* α-cristobalite SiO2(101) at a hydroxyl coverage of 4.9 nm⁻² (one OH per silanol Si), reaction O-AlMe2* + iPrOH → O-AlMe(OiPr)* + CH4 (co-reactant's ligand exchange; following O-H* + AlMe3 → O-AlMe2* + CH4; the grafted Al is bonded to one O and one OH of the surface), 1.63 nm² cell: r2SCAN+rVV10 vibrational zero-point contribution to the energy barrier from the adsorbed state -0.13 eV, zero-point correction to ETS − E(separated reactants) -0.14 eV, zero-point energy correction to the adsorption energy before reaction -0.01 eV, ZPE correction to the reaction energy from separated reactants to separated products -0.06 eV